Formula & Space group & Theory & Remark & Result \\
\hline
ZnV$_{9}$ & #65 & r2SCAN & the magnetic order is undecided & largest atom-resolved magnetic moment 0.39 μ_B; saturation magnetic polarisation J$_{s}$ 0.00 T; magnitude of the spin polarisation P at the Fermi energy 0.00 %; energy by which FM order is favored over the best competing order 0.0 meV per magnetic atom \\
Cd$_{2}$Ba & #74 & r²SCAN+rVV10 & - & heat of formation -0.37 eV atom⁻¹ \\
PbNi & #194 & r2SCAN & - & lowest E$_{f}$ (antisite pair) 3.07 eV \\
Zn$_{2}$Pd$_{5}$As & #55 & r2SCAN & - & bulk elastic modulus 153 GPa \\